Simulation summary

compound  case  functional  result
the intermediate in the aqueous cleavage of the Ge-H bond of Ge(SiH3)3-H (a cluster model of SiGe) by OH⁻ with N(CH3)4⁺  3 further explicit waters, etchant at 1 mol/L, its parts already together, direct path with no adduct; at this point: with the bond broken and a new group on the center  B3LYP-D4/C-PCM  r(Ge–H_leaving) 3.417 Å; d(Ge–O) of the new bond 1.839 Å; angle subtended at the central atom by the added group and the leaving group 40 deg
gas-phase ligand-exchange reaction GeH4 + Al(C2H5)3 → GeH3CH2CH3 + AlH(C2H5)2  -  ωB97X-D3(BJ)  first reactant's reacting Ge–H bond length 1.53 Å; Mayer bond order of the reacting Ge-H bond in the first reactant 0.96; Hirshfeld partial charge on the Ge atom of the first reactant 0.24 e; length of the reacting Al–C bond in the second reactant 1.96 Å; BO_Mayer(Al–C) of the reacting bond in reactant 2 1.03; net atomic charge of Al in the second reactant from Hirshfeld analysis 0.57 e
activated complex in the gas-phase protolytic reaction between GeH4 and CH3CH(CH3)OH that yields GeH3OCH(CH3)2 and H2  singlet path  ωB97X-D3(BJ)  r_Ge–H (breaking bond) 1.93 Å; bond order (Mayer) of the Ge–H bond undergoing cleavage 0.49; r_H–O (breaking bond) 1.14 Å; bond order (Mayer) of the H–O bond undergoing cleavage 0.50; forming Ge–O bond length 1.99 Å; Ge–O Mayer bond order (forming bond) 0.53
activated complex in the gas-phase protolytic reaction between GeH2(OH)2 and H2O that yields GeH(OH)3 and H2  singlet path  ωB97X-D3(BJ)  r_Ge–H (breaking bond) 1.93 Å; bond order (Mayer) of the Ge–H bond undergoing cleavage 0.46; r_H–O (breaking bond) 1.17 Å; bond order (Mayer) of the H–O bond undergoing cleavage 0.48; forming Ge–O bond length 1.96 Å; Ge–O Mayer bond order (forming bond) 0.61